Calculated properties

Hf₂S₆Ti in No. 162 by LDA (remark: doubtful: it includes the strain energy of another functional's geometry) -> E_form -1.60 eV per atom
CdBiSeS in R3m by TPSS (remark: doubtful) -> average vF 5.903 10⁵ m/s
C6Br6 in P21/c by rev-vdW-DF2 (remark: doubtful) -> mh* (harmonic average over directions) 1.557 m_0
MgN₂O₈Sn in No. 12 by PBEsol (remark: doubtful) -> mh* (harmonic average over directions) 1.872 m_0
AuClI₂Na₄ in No. 2 by r²SCAN -> mean atomic volume 28.9 Å³/atom
Hg2Cd3Se3Te2 in R3m by PBEsol -> mean atomic volume 30.8 Å³/atom
RbNaPb2Sb2 in P3m1 by PET-OMat-S (machine-learned potential) (remark: without LO-TO splitting) -> highest optical phonon frequency at Γ 145 cm^-1
Ga3AlAs4 in Cm by PBEsol -> mh* (harmonic average over directions) 0.124 m_0
Cr2Cu3Ge in P63/mmc by WC (remark: not the ground state) -> magnetic moment 1.18 μB per atom
Al₆CuRu₂ in No. 15, -1% uniaxial strain along [010] by HSE06 -> D(E) averaged from about 0.4 eV below to about 0.4 eV above EF 0.380 states/eV per atom, energy difference ΔE with respect to the unstrained lattice 0.425 meV atom⁻¹, uniaxial normal stress (compression negative) -0.752 GPa
Al₆TiW₂ in No. 21, at 9 GPa by r²SCAN -> D(E) averaged from about 0.2 eV below to about 0.2 eV above EF 0.711 states/eV per atom
CuV₇ in No. 139 by HSE06 -> E_form 0.06 eV per atom